DFT results

With DFT-r2SCAN, we obtain for tetragonal Heusler Mn2RhSn a ΔH_f of -0.35 eV/atom. With r²SCAN+rVV10, we obtain for the (110) surface of Gd2Rh2Hg in P4/mbm a surface energy of 1.49 J/m2.